{"formula": "dissociation of adsorbed HCOOH to adsorbed COOH and H on Rh(111) with 1.3 preadsorbed acetylacetonate ligands per nm²", "case": "1.57 nm² cell, acac: acetylacetonate", "xc": "optB88-vdW//rev-vdW-DF2", "remark": "the same calculation in rev-vdW-DF2 missed its lab check on clean surfaces' barriers", "activation barrier from the adsorbed reactant [eV]": 0.59, "reverse activation barrier from the separately adsorbed products [eV]": 1.22}
{"formula": "formation of Mo(CO)3* and C6H6* from Mo(C6H6)(CO)3* on molybdenum (110) precovered with CO at an areal density of 9.1 × 10¹⁴ cm⁻²", "case": "lateral cell area: 1.75 nm²", "xc": "optB88-vdW//rev-vdW-DF2", "remark": "the same calculation in rev-vdW-DF2 missed its lab check on clean surfaces' barriers; only an estimate, as no saddle converged", "activation barrier from the adsorbed reactant [eV]": 5.62, "energy of the transition state relative to the gas-phase reactant [eV]": 0.95}
{"formula": "reaction Ru(CH2CHCH2)2(cod)* → Ru(CH2CHCH2)2* + cod* on Ru(0001) precovered with 10.1 H per nm²", "case": "1.59 nm² cell, cod: 1,5-cyclooctadiene", "xc": "RPBE//rev-vdW-DF2", "remark": "the search may have missed a lower arrangement of the layer; DFT didn't follow the whole path; the reactant is unbound in this method, so this means little", "activation barrier from the adsorbed reactant [eV]": 2.05}
{"formula": "H–Si bond cleavage in adsorbed SiH on Ir(100), leaving H* and Si*", "xc": "rev-vdW-DF2", "remark": "this method missed its lab check", "activation barrier from the adsorbed reactant [eV]": 0.80}
{"formula": "elementary step Si2Cl6* → SiCl2SiCl3* + Cl* on the Cp-precovered (3.4 per nm²) Si-terminated CoSi2(111) surface", "case": "lateral cell area: 1.49 nm²", "xc": "rev-vdW-DF2", "remark": "this method missed its lab check on clean surfaces' barriers; the surface itself rearranges; the search may have missed a lower arrangement of the layer; the barrier may be too low, as DFT didn't follow the whole path", "activation barrier from the adsorbed reactant [eV]": 1.26, "energy of the transition state relative to the gas-phase reactant [eV]": 0.70}
{"formula": "reaction dmap* → CH3CHCH2N(CH3)CH3* + O* on Al-terminated Ni2Al3(10-11)", "case": "dmap: 1-dimethylamino-2-propoxide", "xc": "optB88-vdW//rev-vdW-DF2", "remark": "the same calculation in rev-vdW-DF2 missed its lab check", "activation barrier from the adsorbed reactant [eV]": 1.22}
{"formula": "reaction H2* → 2 H* on Al-terminated RuAl(100) precovered with 20.5 H per nm²", "case": "lateral cell area: 1.07 nm²", "xc": "optB88-vdW//rev-vdW-DF2", "remark": "the same calculation in rev-vdW-DF2 missed its lab check on clean surfaces' barriers", "activation barrier from the adsorbed reactant [eV]": 1.28, "reverse activation barrier from the separately adsorbed products [eV]": 1.19, "energy of the transition state relative to the gas-phase reactant [eV]": 0.92, "energy of the transition state less that on the clean surface, both relative to the gas [eV]": 0.06}
{"formula": "reaction Ni(CH2CHCH2)(Cp)* → Ni(CH2CHCH2)* + (Cp)* on Al/Ni-terminated NiAl(110) precovered with 4.3 C2H5 per nm²", "case": "lateral cell area: 0.94 nm²", "xc": "r2SCAN+rVV10//rev-vdW-DF2", "remark": "the same calculation in rev-vdW-DF2 missed its lab check on clean surfaces' barriers; the layer rearranges into a higher form than its reference, and a lower one may exist; a lower path, on which other bonds change too, may exist; a lower path may have been missed; only an estimate, as no saddle converged", "activation barrier from the adsorbed reactant [eV]": 2.21, "energy of the transition state relative to the gas-phase reactant [eV]": 1.55}
{"formula": "reaction Cu(dmap)2* → Cu(CH3N(CH3)CH2C(CH3)O)(dmap)* + H* on Al/Cu-terminated θ-CuAl2(101)", "case": "dmap: 1-dimethylamino-2-propoxide", "xc": "r2SCAN+rVV10//rev-vdW-DF2", "remark": "the same calculation in rev-vdW-DF2 missed its lab check; a bond is so stretched that an adsorbate may be little more than its pieces; the barrier may be far too high, as the path may not begin at the reactant's lowest pose; it probably has a faster way to split", "activation barrier from the adsorbed reactant [eV]": 1.67}
{"formula": "CH3N(CH3)CH(O)CHN(CH3)CH3* → CH3N(CH2)CHCH(O)N(CH3)CH3* + H* on Co(0001)", "xc": "rev-vdW-DF2", "remark": "this method missed its lab check", "activation barrier from the adsorbed reactant [eV]": 0.77}